Simulation summary

Calculations on a neutral As atom on Ge's site in Cl-passivated Ge(001)-(2×1) (1.28 nm² slab cell) with r2SCAN+rVV10 yield a mean As-host bond distance (As in the 6th atomic layer) of 2.50 Å, a mean length of the As atom's bonds to the host (in the ninth atomic layer) of 2.50 Å and a mean length of the As atom's bonds to the host (in the top atomic layer, without that site's Cl) of 2.50 Å.
Calculations on a neutral As atom on Si's site in clean Si(001)-2×1 terminated by a monolayer of As (2.36 nm² slab cell) with r2SCAN+rVV10 yield a mean length of the As atom's bonds to the host (in the ninth atomic layer) of 2.43 Å.